N on O's site with added H near the interface of amorphous SiO2 on amorphous InGaZnO4 (model 2), 1.5 Å into the amorphous InGaZnO4 from interface 1
functional: HSE
remark: one site in one model; not checked against measurements
binding energy relative to interstitial H 5.0 Å into amorphous InGaZnO$_4$, bound positive, Fermi level at the amorphous InGaZnO$_4$ conduction band edge: 2.10 eV